8H-SiC, boron at the silicon position / r²SCAN, against HSE06's band edges / depth of the defect's deepest level from the nearer band edge 0.44 eV / acceptor energy level E_A measured from the top of the valence band 0.44 eV
calcium neodymium telluride (CaNd2Te4) (No. 122), (112)-oriented surface / r²SCAN+rVV10 (remark: perhaps lowered by a distortion) / specific surface energy 0.71 J/m²
(021)-oriented LiInC2N4 surface (No. 60) / r2SCAN / specific surface energy 0.54 J/m²
nickel germanide (Ni19Ge12) (No. 5) / r2SCAN / mass density 8.63 g/cm^3 / energy relative to competing phases 1 meV atom⁻¹ / E_coh per atom 4.62 eV/atom / D(E_F) 0.57 per eV per atom
CdSiP2 (No. 122) / TASK / theoretical direct–fundamental bandgap difference (TASK) 0.00 eV
yttrium iridium chloride (Y4Ir2Cl) (No. 166), (0001)-oriented surface / RPBE / DFT (RPBE) adsorption energy for N* -1.00 eV
barium lanthanum copper telluride (BaLaCuTe3) (No. 62) / r2SCAN / net magnetization 0.00 μ_B/atom
barium mercury oxide (BaHgO2) (No. 166) / HSE06 / theoretical bandgap energy 3.99 eV
FeZn intermetallic (No. 221), non-spin-polarized / r2SCAN / theoretical bandgap energy 0.00 eV
titanium cobalt antimonide (Ti5CoSb2) (No. 140) / r2SCAN / maximum atomic magnetic moment μ_max 0.88 Bohr magnetons / magnetisation μ_0M 0.23 T / Fermi-level spin polarization magnitude 1 % / ferromagnetic stabilization energy relative to the lowest competing magnetic order 5 meV per magnetic atom
(311)-oriented zinc-blende GaSb surface (No. 216) / LDA / specific surface energy 0.70 J/m²
cubic perovskite HfPbO3 / r²SCAN+rVV10 / shear modulus 96 GPa / Young's modulus 245 GPa
CuBC4N4 (P-43m), interstitial Li / the study of a defect (r²SCAN, against HSE06's band edges) / ΔE_f of the defect at midgap under optimal growth conditions for its formation 1.41 eV / interstitial formation energy at mid-gap (elemental reference) -0.50 eV
NaBa3In intermetallic (No. 63) / r²SCAN+rVV10 / incompressibility 14 GPa
silver magnesium aluminum telluride (AgMg2AlTe4) (No. 121), neutral aluminum vacancy / r²SCAN+rVV10 / vacancy-induced change in total magnetic moment 1 Bohr magnetons
Ba3SrTi4O12 (I4mm) / r²SCANh / theoretical bandgap energy 3.09 eV
8-MnP4, iron at the manganese position / the study of a defect (r²SCAN, against HSE06's band edges) / ΔE_f of the defect at midgap under optimal growth conditions for its formation 0.37 eV / formation energy of the defect on its preferred site (Fermi level at midgap, most favourable chemical potentials) 0.37 eV
rock-salt TiN / r2SCAN / net magnetization 0.00 μ_B/atom
CuPt-ordered InGaP2 (R3m) / DD-RSH-CAM with spin-orbit coupling / theoretical bandgap energy 1.52 eV; vs experiment: band gap = 1.85 eV (CuPt-ordered, 298 K, ordered alloy, smallest gap observed)
MnTe7S8O32 (No. 1) / HSE06 (remark: the magnetic order is undecided) / net magnetization 0.06 μ_B/atom
zirconium indium nitride (Zr4InN2) (No. 63) / r2SCAN / elongation of the equilibrium morphology 1.05 / flatness of the Wulff construction 1.05 / largest {hkl} Wulff area fraction 34.6 % / weighted surface energy γ̄ (Wulff shape) 1.66 J/m² / formation energy of a 5 nm nanoparticle -1.005 eV/atom / ECS sphericity 0.93
magnesium tin oxide (Mg2SnO4) (No. 74) / HSE06 / theoretical bandgap energy 3.27 eV
MgMo2O4 (Fd-3m), (100) surface / r²SCAN+U+rVV10 / ionization potential 4.03 eV
P4O6 (P21/m), (011) surface / r²SCAN+rVV10 / specific surface energy 0.13 J/m²